Computed values

According to WC, Hf in Fm-3m (remark: doubtful: it includes the strain energy of another functional's geometry) has a total energy with respect to the R-3m structure of 35.60 meV/atom.

At the HSE06 level, sodium monoxide (Na2O) in P63/mmc (remark: doubtful: it relaxed to a cell whose proportions differ from the given one's by over 8%) shows a total energy with respect to the R-3m structure of 69.36 meV/atom.

At the r²SCAN+rVV10 level, sodium bismuth disulfide (NaBiS2) in P4/mmm shows a total energy with respect to the R-3m structure of 88.34 meV/atom.

According to RPA@r²SCAN, vanadium(II) oxide (VO) in P63mc has a total energy with respect to the R-3m structure of 75.11 meV/atom.